With r2SCAN, we obtain for Co2 Hf1 Ir1 (space group P4/mmm) an interband ε2 (3 eV) of 27 and an interband ε2 (5 eV) of 10.
Calculations on C6H12MnN8O2 (space group C2/c) with r2SCAN+rVV10 yield an elastic constant (C11) of 34.4 GPa, an elastic constant (C12) of 12.0 GPa, an elastic constant (C13) of 16.2 GPa, an elastic constant (C22) of 46.1 GPa, an elastic constant (C23) of 14.7 GPa and an elastic constant (C33) of 23.5 GPa.